Simulation summary

r2SCAN molecular dynamics run on clean TiN(100) surface, one impact of a neutral 5 eV Cl atom, θ = 0°, impact parameters 1.08 Å to the topmost N and 1.12 Å to Ti 0.2 Å below the top, T = 0 K, depth z positive into the slab from the highest host atom, z < 0 above it (remark: one trajectory, not a mean) finished: kinetic energy (KE) of the bombarding particle after 1.3 fs = 7.83 eV, kinetic energy (KE) of the bombarding particle after 10.8 fs = 8.19 eV, kinetic energy (KE) of the bombarding particle after 20.3 fs = 7.55 eV, kinetic energy (KE) of the bombarding particle after 34.3 fs = 1.02 eV, kinetic energy (KE) of the bombarding particle after 58.7 fs = 2.14 eV, kinetic energy (KE) of the bombarding particle after 75.8 fs = 2.86 eV
r2SCAN molecular dynamics run on fluorinated monoclinic HfO2(-111), with 18.3 F per nm², one impact of a neutral 75 eV Ar atom, incident along the normal, aimed at a point 0.1 Å from the highest atom, which is F, on a line that passes 0.08 Å from F 1.8 Å above the top and 0.69 Å from Hf at the top, slab at 0 K, depths below the host's highest atom, negative above it (remark: one trajectory, not a mean) finished: kinetic energy (KE) of the bombarding particle after 56.8 fs = 0.08 eV, kinetic energy (KE) of the bombarding particle after 98.3 fs = 0.14 eV, kinetic energy (KE) of the bombarding particle after 139.5 fs = 0.21 eV, kinetic energy (KE) of the bombarding particle after 181.9 fs = 0.23 eV
r2SCAN molecular dynamics run on a-Si3N4 with F and NH (rearranged structure), one impact of a neutral 5 eV O atom, 0° incidence, line of flight 1.77 Å from H located 0.7 Å above the top and 1.30 Å from N located at the top, surface temperature 0 K, at the frame of greatest force on the projectile (remark: the total energy wasn't well conserved; one trajectory, not a mean; a learned potential made the glass) finished: kinetic energy of the projectile = 1.40 eV
r2SCAN molecular dynamics run on α-cristobalite SiO2 (101) with 4.9 Q3 silanols/nm², after 4.9 HCl/nm² was added, one impact of a neutral 25 eV Ar atom, incident at 0° to the surface normal, trajectory 1.69 Å from H (height 0.7 Å above the top) and 1.79 Å from a top-level O, 0 K slab, depth zero at the host's highest atom and increasing inward (remark: one trajectory, not a mean) finished: kinetic energy (KE) of the bombarding particle after 36.9 fs = 22.35 eV, kinetic energy (KE) of the bombarding particle after 43.1 fs = 20.59 eV, kinetic energy (KE) of the bombarding particle after 66.5 fs = 3.44 eV, kinetic energy (KE) of the bombarding particle after 147.5 fs = 2.92 eV, kinetic energy (KE) of the bombarding particle after 210.5 fs = 3.09 eV, kinetic energy (KE) of the bombarding particle after 277.7 fs = 2.83 eV
r2SCAN molecular dynamics run on H-Si(100)(2×1) with one Si-H bond on each dimer atom, one impact of a neutral 25 eV H atom, impinging normally, impact parameters 1.92 Å (Si, 1.2 Å below the top) and 0.14 Å (Si, 2.5 Å below the top), slab 0 K, depth below the host's uppermost atom, negative if above (remark: the pseudopotentials make the closest collision's repulsion too low; one trajectory, not a mean) finished: kinetic energy (KE) of the bombarding particle after 5.6 fs = 21.15 eV, kinetic energy (KE) of the bombarding particle after 6.4 fs = 1.74 eV, kinetic energy (KE) of the bombarding particle after 9.3 fs = 22.22 eV, kinetic energy (KE) of the bombarding particle after 12.2 fs = 20.87 eV, kinetic energy (KE) of the bombarding particle after 15.2 fs = 20.31 eV, kinetic energy (KE) of the bombarding particle after 18.3 fs = 20.15 eV